Computed values

- tetragonal Mg₄PdAl (100) surface in I422, #97, 16.8 Å thick: hybrid DFT (HSE06) computed band gap 0.00 eV
- monoclinic Sn₂OF₂ in C2/m, #12, neutral vacancy on the tin sublattice (V_Sn) (3-fold site), calculated in a cell of 30 atoms: hybrid DFT (HSE06) computed widest gap near the Fermi level 2.024 eV, computed gap between filled and empty levels 2.024 eV
- TlCdBr3 in Pnma: DFT-PBEsol formation energy -0.97 eV/atom
- hexagonal Nb₅Si₃ in P6₃/mcm, #193, iron at the silicon position (Fe_Si), on 1 of 12 sublattice sites: DFT (r2SCAN) lattice constant a 7.536 Å, lattice constant c 5.244 Å, mean distance from the doped site to its 11 nearest neighbours 2.727 Å, change in volume per atom -0.312 %